DFT results

We ran r2SCAN+rVV10 on the band of the antisymmetric Si-C stretch of CH3 bonded to Si (mixed with the rock of CH3 bonded to Si; skeletal bend at Si bonded to two C, N and O; one mode per cell) at the reacting site after the step O-H* + SiMe3(NC4H8) → O-SiMe2(NC4H8)* + CH4 on a-SiO<sub>2</sub> (4.1 OH/nm²) (cell area 1.5 nm²) (remark: such values missed their lab check in r2SCAN+rVV10; one small patch, and a learned potential made the glass; the product may have lower forms) and found that its harmonic frequency is 806 cm^-1 and its harmonic wavenumber with deuterium substituted for hydrogen is 725 cm^-1.
We ran DFT (PBEsol) on the band of the bend of OH bonded to two Hf (the lower in wavenumber of 2 such; one mode per cell) at the reacting site before the step O-H* + AlEt3 → O-AlEt2* + C2H6 on HfO<sub>2</sub>(-111) (monoclinic, hydroxylated, terminal OH 2.3/nm², bridging OH 2.3/nm²) (cell area 1.3 nm²) (remark: such values missed their lab check in r2SCAN+rVV10) and found that its harmonic frequency is 1021 cm^-1.
When a loss peak (mostly the antisymmetric deformation of CH3 bonded to Ge) in the infrared difference spectrum (after less before, reacting groups only, field normal to the surface, 20 cm-1 line width) of the step CH3* + H* → CH4(g) (at two bonded surface atoms (Ge-CH3 and Ge-H)) on otherwise H-terminated Si(110) (cell area 1.3 nm²) is calculated with r2SCAN+rVV10 (remark: the product may have lower forms), the harmonic frequency is 1437 cm^-1.
We ran HSE06 at r2SCAN's lattice on a Cu-for-Ga substitution complexed with a B-for-Ga substitution in GaAs (charge -1, Cs symmetry, local vibrational mode: the 2nd highest of 3) and found that its harmonic vibrational frequency (64-site supercell, single k-point) is 511 cm^-1.
We ran RPBE at r2SCAN's lattice on an interstitial H atom complexed with a vanadium-for-Si substitution in 4H-SiC (4H polytype, charge -1, nearly C3v symmetry, local vibrational mode: the 2nd highest of 3) and found that its harmonic vibrational frequency is 1232 cm^-1.
We ran r2SCAN+rVV10 on the band of the Ge-O stretch of O bonded to Ge and Mo (mixed with the Mo-O stretch of O bonded to Ge and Mo; one mode per cell) at the reacting site after the step O-H* + MoO2Cl2 → O-MoO2Cl* + HCl on 2×1-reconstructed (100) face of germanium with each row consisting of identically oriented OH–Ge–Ge–H dimers (cell area 1.3 nm²) (remark: the product may have lower forms) and found that its harmonic frequency is 461 cm^-1 and its harmonic wavenumber with deuterium substituted for hydrogen is 461 cm^-1.
We ran DFT (PBEsol) on the band of the Ru-C stretch of CH bonded to two C and Ru (mixed with the skeletal bend at CH bonded to two C and Ru; the higher in wavenumber of 2 such; one mode per cell) at the reacting site after the step Ru(chd)(CO)3 → Ru(chd)(CO)2* + CO (chd = 1,3-cyclohexadiene) on hydroxylated α-Al<sub>2</sub>O<sub>3</sub>(0001) surface with 15.3 bridging OH groups per nm² (cell area 1.4 nm²) (remark: such values missed their lab check in r2SCAN+rVV10; the product may have lower forms; less sure, as it couples to atoms that were held) and found that its harmonic frequency is 432 cm^-1.
When the band of the Ga-N stretch of NH2 bonded to Ga (2 modes per cell) at the reacting site before the step N-H* + SiMe3(NMe2) → N-SiMe3* + HNMe2 on GaN(10-10) with all Ga on-top sites singly occupied by NH<sub>2</sub> and all N on-top sites by H (cell area 1.0 nm²) is calculated with r2SCAN+rVV10, the harmonic vibrational frequency (intensity-weighted average) is 597 cm^-1 and the harmonic wavenumber with deuterium substituted for hydrogen is 577 cm^-1.
When the band of the symmetric Hf-Cl stretch of Cl bonded to Hf (one mode per cell) at the reacting site after the step O-H* + HfCl4 → O-HfCl3* + HCl on β-phase Si<sub>3</sub>N<sub>4</sub> (0001) surface with areal densities of 6.0 OH/nm² and 6.0 NH/nm² (cell area 1.5 nm²) is calculated with HSE06-D3(BJ) (remark: such values missed their lab check in r2SCAN+rVV10; the product may have lower forms; less sure, as it couples to atoms that were held), the harmonic frequency is 374 cm^-1.
When the band of the C-H stretch of CH3 bonded to N (the lower in wavenumber of 2 such; 2 modes per cell) at the reacting site before the step SiMe3* → SiMe2* + Me* (earlier: SiMe3(NMe2) dissociates at its bond to NMe2) on bare Ru(0001) (1.0 nm² cell) is calculated with r2SCAN+rVV10 (remark: such values missed their lab check in r2SCAN+rVV10), the harmonic vibrational frequency (intensity-weighted average) is 2815 cm^-1, the anharmonicity-corrected wavenumber (Morse model) is 2669 cm^-1 and the harmonic wavenumber with deuterium substituted for hydrogen is 2043 cm^-1.
When the band of the bend of OH bonded to Ga and In (the 3rd highest in wavenumber of 3 such; one mode per cell) at the reacting site after the step O-H* + O-SiH2(NEt2)* → (O)2SiH2* + HNEt2 (earlier: SiH2(NEt2)2 binds at O-H and loses NEt2 as HNEt2) on a-InGaZnO<sub>4</sub> (6.9 OH/nm²) (cell area 1.2 nm²) is calculated with rev-vdW-DF2 (remark: such values missed their lab check in r2SCAN+rVV10; one small patch, and a learned potential made the glass; the product may have lower forms), the harmonic frequency is 821 cm^-1.
When the band of the antisymmetric deformation of CH3 bonded to Pt (6 modes per cell) at the reacting site after the step Pt(MeCp)Me3 → C9H15Pt* + H* (Pt(MeCp)Me3 dissociates at a C-H bond of the ring's methyl) on adsorbate-free Ir(111) (cell area 1.0 nm²) is calculated with DFT (PBEsol) (remark: such values missed their lab check in r2SCAN+rVV10; the product may have lower forms), the harmonic vibrational frequency (intensity-weighted average) is 1378 cm^-1.
When the band of the scissor of NH2 bonded to two Mo (one mode per cell) at the reacting site after the step NH3 → NH2* + H* (NH3 dissociates at a bond to H) on (2×1)-O on Mo(110), 0.5 ML, threefold hollow adsorption (cell area 1.1 nm²) is calculated with rev-vdW-DF2 (remark: such values missed their lab check in r2SCAN+rVV10; the product may have lower forms), the harmonic frequency is 1508 cm^-1.
When Al on Y's site next to interstitial O in cubic Y2O3 (Ia-3) (charge +2, C1 symmetry, local vibrational mode: the 2nd highest of 3) is calculated with DFT (r2SCAN) (remark: its lab check passed, but had no case like this), the harmonic vibrational frequency is 680 cm^-1 and the harmonic wavenumber after ¹⁶O → ¹⁸O isotopic substitution of the defect's oxygen is 671 cm^-1.
We ran RPBE at r2SCAN's lattice on a N-for-O substitution complexed with an Al-for-Hf substitution in ordered Hf<sub>0.5</sub>Zr<sub>0.5</sub>O<sub>2</sub> (#7) (polar orthorhombic phase, Hf and Zr in alternate (001) planes, charge +3, at a 3-fold site of O, C1 symmetry, local vibrational mode: the 2nd highest of 2, an asymmetric O-N-O stretch) (remark: its lab check passed, but had no case like this) and found that its harmonic vibrational frequency is 917 cm^-1.
We ran DFT (r2SCAN) on a W-for-In substitution complexed with a N-for-O substitution in bixbyite In<sub>2</sub>O<sub>3</sub> (#206) (charge +2, C1 symmetry, local vibrational mode: the 6th highest of 6, mostly of atoms other than the defect's N, in a phonon gap) (remark: its lab check passed, but had no case like this; may lie within the host's longitudinal optical band) and found that its harmonic vibrational frequency is 266 cm^-1.
When Li on Al's site next to interstitial H in wurtzite AlN (P63mc) (charge -1, C3v symmetry, local vibrational mode: the highest of 2, mainly a stretch of N-H) is calculated with HSE06 at r2SCAN's lattice, the harmonic vibrational frequency is 3621 cm^-1.
When an interstitial H atom complexed with an O-for-Se substitution in 2H-WSe<sub>2</sub> (#194) (2H polytype, at the measured lattice, charge +1, C3v symmetry, local vibrational mode: the 3rd highest of 4) is calculated with hybrid DFT (HSE06), the harmonic vibrational frequency is 487 cm^-1.
When Si on Zr's site next to Ta on Zr's site in monoclinic ZrO2 (P21/c) (charge +1, C1 symmetry, local vibrational mode: the highest of 2, mainly a stretch of O-Si) is calculated with HSE06 at r2SCAN's lattice (remark: its lab check passed, but had no case like this), the harmonic vibrational frequency is 941 cm^-1.
When a F-for-O substitution complexed with a B-for-Mg substitution in MgO (charge 0, Cs symmetry, local vibrational mode: the 2nd highest of 2, an asymmetric O-B-O stretch) is calculated with RPBE at r2SCAN's lattice (remark: its lab check passed, but had no case like this), the harmonic vibrational frequency is 811 cm^-1.